DFT results

Within r2SCAN+rVV10 shifted to the HSE06 gap, C<sub>12</sub>H<sub>15</sub>N<sub>3</sub>S<sub>2</sub> [Cc] is found to have a refractive index for 589 nm light polarised at an angle of 53° to the a-axis of 1.77, a refractive index along the b axis at 589 nm of 1.81 and a refractive index at 35° from [001] at a wavelength of 589 nm of 2.08.
Within r2SCAN shifted to the HSE06 gap, Ca<sub>2</sub>BaF<sub>8</sub> [C2/m] is found to have a refractive index for 589 nm light polarised at an angle of 42° to the a-axis of 1.47, a refractive index along the b axis at 589 nm of 1.62 and a refractive index at 42° from [001] at a wavelength of 589 nm of 2.03.